Simulation summary

Crystal	System	Functional	Remark	Harmonic frequency ω [cm-1]
SiO2(101) (α-cristobalite, 4.9 single silanols/nm²)	band of the bend of OH bonded to Si (the higher in wavenumber of 2 such; one mode per cell) at the reacting site after the step O-H* + Hf(OiPr)4 → O-Hf(OiPr)3* + iPrOH, 1.6 nm² surface cell	rev-vdW-DF2	such values missed their lab check in r2SCAN+rVV10; the product may have lower forms	1077